First-principles data

the gas-phase ligand exchange ZrF4 + TiCl4 → ZrClF3 + TiCl3F
functional: ωB97X-D3(BJ)
Zr-Cl distance (new bond in the first product): 2.34 Å
Zr-Cl Mayer bond order (new bond in the first product): 1.04
Hirshfeld charge on the Zr in the first product: 0.96 e
Ti-F distance (new bond in the second product): 1.73 Å
Ti-F Mayer bond order (new bond in the second product): 1.03
Hirshfeld charge on the Ti in the second product: 0.52 e

pre-reactive complex in the gas-phase reaction of ZrCl4 with (CH3)3CNH2 forming Zr((CH3)3CNH)Cl3 and HCl, singlet state
functional: ωB97X-D3(BJ)
Zr-Cl distance (bond that the reaction breaks): 2.36 Å
Zr-Cl Mayer bond order (bond that the reaction breaks): 1.01
H-N distance (bond that the reaction breaks): 1.02 Å
H-N Mayer bond order (bond that the reaction breaks): 0.95
Zr-N distance (bond that the reaction forms): 2.44 Å
Zr-N Mayer bond order (bond that the reaction forms): 0.35

gas-phase formation of Zr(CH3O)2Cl2 and HCl from Zr(CH3O)Cl3 and CH3OH by protonolysis
functional: ωB97X-D3(BJ)
Zr-Cl distance (reacting bond in the first reactant): 2.34 Å
Zr-Cl Mayer bond order (reacting bond in the first reactant): 1.04
Hirshfeld charge on the Zr in the first reactant: 0.69 e
H-O distance (reacting bond in the second reactant): 0.96 Å
H-O Mayer bond order (reacting bond in the second reactant): 0.98

the transition state of the gas-phase ligand exchange ZrH2Cl2 + SiH4 → ZrH3Cl + SiH3Cl, singlet path
functional: ωB97X-D3(BJ)
Zr-Cl distance (breaking bond): 2.57 Å
Zr-Cl Mayer bond order (breaking bond): 0.51
Si-H distance (breaking bond): 1.65 Å
Si-H Mayer bond order (breaking bond): 0.52
Zr-H distance (forming bond): 1.96 Å
Zr-H Mayer bond order (forming bond): 0.40